[PBEsol] tetragonal Bi2Ca2KCs (P4mm): second-order elastic constant C33 = 26.93 GPa, second-order elastic constant C44 = 5.06 GPa, median photon energy hν for optical transitions = 3.003 eV, Voigt-Reuss-Hill Poisson ratio ν_VRH = 0.294, longitudinal sound speed in the polycrystalline material = 2.545 km s⁻¹, S-wave velocity of the polycrystalline material = 1.376 km s⁻¹
[AM05] P2-type sodium cobalt oxide: second-order elastic constant C33 = 251.5 GPa, second-order elastic constant C44 = 67.06 GPa, Voigt-Reuss-Hill Poisson ratio ν_VRH = 0.257, longitudinal sound speed in the polycrystalline material = 7.288 km s⁻¹, S-wave velocity of the polycrystalline material = 4.169 km s⁻¹, elastic-constant Debye temperature TD = 654.1 K
[r²SCAN] IrRu (P-3m1): second-order elastic constant C33 = 680.0 GPa, second-order elastic constant C44 = 114.3 GPa, Voigt-Reuss-Hill Poisson ratio ν_VRH = 0.298, longitudinal sound speed in the polycrystalline material = 5.757 km s⁻¹, S-wave velocity of the polycrystalline material = 3.087 km s⁻¹, elastic-constant Debye temperature TD = 427.1 K
[r²SCAN] tetragonal AlTlRh4Sc2 (P4/mmm): second-order elastic constant C33 = 238.8 GPa, second-order elastic constant C44 = 91.57 GPa, Voigt-Reuss-Hill Poisson ratio ν_VRH = 0.296, longitudinal sound speed in the polycrystalline material = 5.343 km s⁻¹, S-wave velocity of the polycrystalline material = 2.874 km s⁻¹, elastic-constant Debye temperature TD = 380.9 K
[AM05] tetragonal Li2CsBr3 (P-4m2): second-order elastic constant C33 = 21.46 GPa, second-order elastic constant C44 = 9.23 GPa, Voigt-Reuss-Hill Poisson ratio ν_VRH = 0.296, longitudinal sound speed in the polycrystalline material = 2.739 km s⁻¹, S-wave velocity of the polycrystalline material = 1.474 km s⁻¹, elastic-constant Debye temperature TD = 156.1 K
[r²SCAN] rhombohedral GaScF6 (R-3): second-order elastic constant C33 = 96.26 GPa, second-order elastic constant C44 = 54.39 GPa, Voigt-Reuss-Hill Poisson ratio ν_VRH = -0.008, longitudinal sound speed in the polycrystalline material = 4.454 km s⁻¹, S-wave velocity of the polycrystalline material = 3.162 km s⁻¹, elastic-constant Debye temperature TD = 431.0 K
[r²SCAN] BaBiPO6 (P312): second-order elastic constant C33 = 125.4 GPa, second-order elastic constant C44 = 36.11 GPa, Voigt-Reuss-Hill Poisson ratio ν_VRH = 0.319, longitudinal sound speed in the polycrystalline material = 5.184 km s⁻¹, S-wave velocity of the polycrystalline material = 2.672 km s⁻¹, elastic-constant Debye temperature TD = 364.1 K
[r2SCAN+D3(BJ)] rhombohedral Y2SSe2 (R3m), lattice parameters set to Bi2SSe2 values: second-order elastic constant C33 = 22.68 GPa, second-order elastic constant C44 = 4.94 GPa, Voigt-Reuss-Hill Poisson ratio ν_VRH = 0.259